Within SCAN, tetragonal Hf2 Ru1 Ti1 [#123] is found to have a density of states within about 0.4 eV of the Fermi level of 1.075 states/eV per atom. A Ti dopant on a Ca site (TiCa) (next to 3 Ca, 1 Mg and 12 Pd) in rhombohedral Ca3 Mg1 Pd8 [#160] (on 1 of 12 sublattice sites) was studied in mBEEF, where its density of states within about 0.4 eV of the Fermi level equals 0.581 states/eV per atom, its spin polarisation near the Fermi level equals 2.37 %, its net spin moment of the cell equals 1.637 μB and its largest spin moment on one atom equals 1.117 μB. A neutral Ta vacancy (VTa) (17-fold site) in hexagonal B1 Ge3 Ta5 [#193] (36 atoms/cell) was studied in SOGGA, where its density of states within about 0.4 eV of the Fermi level equals 0.410 states/eV per atom. A Zn dopant on an In site (ZnIn) in tetragonal Ga1 In1 Mg2 [#123] (x_Zn = 25%) was studied in AM05, where its density of states within about 0.4 eV of the Fermi level equals 0.347 states/eV per atom. Within PBEsol, a Re dopant on a Pt site (RePt) (10-fold site) in orthorhombic Ge2 Pt3 [#63] (x_Re = 5.56%) is found to have a density of states within about 0.4 eV of the Fermi level of 0.431 states/eV per atom. Within r2SCAN, copper molybdate-III (remark: not the ground state) is found to have a density of states within about 0.4 eV of the Fermi level of 0.037 states/eV per atom, a spin polarisation near the Fermi level of -23.54 % and a largest spin moment on one atom of 0.686 μB. Within r²SCAN+rVV10, a neutral Ni-on-Pd antisite (NiPd) in hexagonal Al1 Hf1 Ni1 Pd1 [#187] (32 atoms/cell) is found to have a density of states within about 0.4 eV of the Fermi level of 0.510 states/eV per atom. TaNbCSe2 [Cm] was studied in LDA, where its density of states within about 0.4 eV of the Fermi level equals 0.241 states/eV per atom. Within HISS+SOC, trigonal Al1 Ba1 O8 P2 [#164] is found to have a density of states within about 0.4 eV of the Fermi level of 0.431 states/eV per atom. A Ga dopant on a Zn site (GaZn) (site 3 of 3) in monoclinic Y1 Zn12 [#12] (on 1 of 24 sublattice sites) was studied in r²SCAN+SOC, where its density of states within about 0.4 eV of the Fermi level equals 0.199 states/eV per atom. A neutral Ni-on-Cr antisite (NiCr) in L12 CrNi3 (32 atoms/cell) was studied in PBEsol, where its density of states within about 0.4 eV of the Fermi level equals 1.345 states/eV per atom, its spin polarisation near the Fermi level equals 52.74 %, its net spin moment of the cell equals 11.99 μB and its largest spin moment on one atom equals 1.996 μB. Within rVV10, a neutral S-on-Se antisite (SSe) (site 3 of 3) in triclinic Pt5 S4 Se3 Te3 [#1] (30 atoms/cell) is found to have a density of states within about 0.4 eV of the Fermi level of 0.289 states/eV per atom. orthorhombic Ga1 La2 Pt3 Si4 [#21] was studied in PBEsol, where its density of states within about 0.4 eV of the Fermi level equals 0.331 states/eV per atom. Within r2SCAN, a neutral Ti self-interstitial (Ti_i) in tetragonal Hf2 Sc1 Ti1 Zr4 [#123] (32 atoms/cell) is found to have a density of states within about 0.4 eV of the Fermi level of 1.384 states/eV per atom. A Pb dopant on an Al site (PbAl) in tetragonal Al1 Cu1 Ni2 [#139] (on 1 of 8 sublattice sites) was studied in N12, where its density of states within about 0.4 eV of the Fermi level equals 0.386 states/eV per atom. Pb substituting for In (8-fold site) in InAlAs2 [Amm2] (1 in 12) was studied in r²SCAN+SOC, where its density of states within about 0.4 eV of the Fermi level equals 0.286 states/eV per atom. S substituting for O (2-fold site) in IrCu2O5 [C2/c] (1 in 30) was studied in r2SCAN, where its density of states within about 0.4 eV of the Fermi level equals 0.629 states/eV per atom. Within MS2, a neutral Y self-interstitial (Y_i) in rhombohedral C1 N3 Y8 [#166] (48 atoms/cell) is found to have a density of states within about 0.4 eV of the Fermi level of 0.612 states/eV per atom. hexagonal Co3 Ni1 [#194] was studied in vdW-DF-cx, where its density of states within about 0.4 eV of the Fermi level equals 0.888 states/eV per atom, its spin polarisation near the Fermi level equals -53.38 % and its largest spin moment on one atom equals 1.618 μB. A Pb dopant on a Sc site (PbSc) in NiAs-type scandium monotelluride [#194] (on 1 of 24 sublattice sites) was studied in PBEsol, where its density of states within about 0.4 eV of the Fermi level equals 0.774 states/eV per atom. trigonal Mo5 N8 V3 [#164] was studied in vdW-DF-cx, where its density of states within about 0.4 eV of the Fermi level equals 0.491 states/eV per atom. Within optB86b-vdW, Sc substituting for Hf (site 2 of 2) in Hf2AsP [R3m] (1 in 26) is found to have a density of states within about 0.4 eV of the Fermi level of 0.222 states/eV per atom. As substituting for Pt in L12 TiPt3 [Pm-3m] (1 in 24) was studied in r2SCAN, where its density of states within about 0.4 eV of the Fermi level equals 0.803 states/eV per atom. Within HSE06, a Nb dopant on an Al site (NbAl) in cubic Al12 Mo1 [#204] (on 1 of 48 sublattice sites) is found to have a density of states within about 0.4 eV of the Fermi level of 0.287 states/eV per atom. Within r2SCAN, a Zn dopant on a Co site (ZnCo) in rhombohedral As3 Co3 Ni1 S5 [#146] (on 1 of 6 sublattice sites) is found to have a density of states within about 0.4 eV of the Fermi level of 0.432 states/eV per atom. orthorhombic Al3 Pd5 [#55] was studied in r2SCAN, where its density of states within about 0.4 eV of the Fermi level equals 0.320 states/eV per atom. Hf substituting for Ti in Ti3Ir2Sn3 [P-62m] (1 in 9) was studied in HISS (remark: doubtful: the cell isn't fully relaxed), where its density of states within about 0.4 eV of the Fermi level equals 0.495 states/eV per atom. Within PBEsol, rock salt niobium carbide [#225] is found to have a density of states within about 0.4 eV of the Fermi level of 0.355 states/eV per atom. A neutral Ge-on-Cu antisite (5-fold site) in CaCu2GaGe [Imm2] (25-atom cell) was studied in PBEsol, where its density of states within about 0.4 eV of the Fermi level equals 0.338 states/eV per atom. Neutral N at an interstitial site (N_i) in tetragonal Np1 Sb1 Se1 [#129] (24 atoms/cell) was studied in PBEsol, where its density of states within about 0.4 eV of the Fermi level equals 1.955 states/eV per atom, its spin polarisation near the Fermi level equals 89.91 %, its net spin moment of the cell equals 29.23 μB and its largest spin moment on one atom equals 3.520 μB. A Pt dopant on a Pd site (PtPd) in tetragonal Hf2 Pd1 Sb3 [#115] (on 1 of 4 sublattice sites) was studied in HSE06, where its density of states within about 0.4 eV of the Fermi level equals 0.403 states/eV per atom. Within LDA, a neutral Ca vacancy (VCa) in hexagonal Ca1 La1 Mg6 [#187] (48 atoms/cell) is found to have a density of states within about 0.4 eV of the Fermi level of 0.680 states/eV per atom.